Simulation summary

At the r²SCAN shifted to the HSE06 gap level, Ca3AlP3 (space group #62) shows a computed onset energy in excess of the band gap Eg of 0.59 eV, a direct-transition absorption onset at α = 10 × 10⁴ cm⁻¹ of 2.90 eV, a direct-transition absorption coefficient α(589 nm) of 0.82 per μm and an ideal PCE at 0.5 μm absorber thickness (direct transitions only) of 15.4 %.
At the r²SCAN level, SrPtGe3 (space group #107) shows a nearest-neighbour Pt–Ge distance of 2.48 Å and a nearest-neighbour Sr–Ge distance of 3.33 Å.